First-principles data

wolframite-type scandium orthoniobate by r2SCAN => crystal density 4.80 g/cm³, formation energy ΔEcp relative to the most competing phases -54 meV atom⁻¹, cohesive energy 7.00 eV/atom
orthorhombic Si4Y3 (Cmcm) by r2SCAN => heat of formation -0.76 eV/atom
tetragonal B2C2Ca (I4/mcm) by r2SCAN => volume per atom 10.6 Å^3/atom
monoclinic Cu2NiO2 (C2/c) by r2SCAN => maximum local moment m_max 1.47 Bohr magnetons, μ0M 0.00 T, ferromagnetic stabilization energy relative to the lowest competing magnetic order -3 meV per magnetic atom
triclinic Cu12O16OsP3 (P1) by r2SCAN => heat of formation -1.07 eV/atom
La2Si3O9 (P63/m) by an optimally tuned hybrid (PBE-based) => tuned short-range Fock exchange fraction α 33.2 %, WF spread Ω for the orbital used to tune the hybrid 0.96 Å²
orthorhombic zirconium diarsenide (Pnma) by r2SCAN => magnetization M 0.00 μB/atom
rhombohedral C2NbSc (R-3m), (10-14)-oriented surface by r2SCAN => work function 4.21 eV
CsDyCdSe3 (Cmcm), (110) surface by r²SCAN+rVV10 => E_surf 0.54 J/m²
Rb4OI2 (I4/mmm) by r²SCAN+rVV10 => magnetization M 0.00 μB/atom
Sr7Mn4O15 (P21/c), (100) surface by r²SCAN+U (remark: with the H2O and NH3 split) => adsorption energy difference (H2O minus NH3) at a metal or metalloid cation site -0.77 eV
CaZn2P2 (P-3m1) by r2SCAN => crystal density 4.07 g/cm³, formation energy ΔEcp relative to the most competing phases -105 meV atom⁻¹, cohesive energy 3.21 eV/atom